Calculated properties

r2SCAN meta-GGA run on Co at the Σ3 (112)[1-10] symmetric tilt grain boundary in fcc Rh, one solute atom per 0.71 nm² (remark: not checked against measurements) finished: free-surface segregation energy from a substitutional site in bulk Rh (negative if bound) (solute at its most stable site on either fracture surface) = -0.29 eV
r2SCAN meta-GGA run on Ag segregant at the Ti-terminated Rh(111)/TiN(111) coincidence interface, 1 solute per 1.00 nm², 16:13 surface unit cell match, twist angle 13.9°, TiN strain -0.4% and -0.4% (remark: not checked against measurements; an idealized interface, with no sites tried inside the TiN; the conductor would break within itself first) finished: free-surface segregation energy from a substitutional site in bulk Rh (negative if bound) (solute on the Rh fracture surface) = -1.14 eV